{"formula": "SrZnGe", "sg": "P63/mmc", "xc": "r2SCAN meta-GGA", "shear modulus [GPa]": 41, "Young's modulus [GPa]": 98}
{"formula": "MgIn2Se2S2", "sg": "Imma", "xc": "r2SCAN+rVV10", "energy of formation [eV per atom]": -0.98}
{"formula": "triclinic H2NaO4Sb", "sg": "No. 2", "xc": "r2SCAN+rVV10", "net moment [μB per atom]": 0.00}
{"formula": "rhombohedral C2LiS2TaTiZr", "sg": "No. 160", "xc": "DFT (PBEsol)", "energy of formation [eV per atom]": -1.22}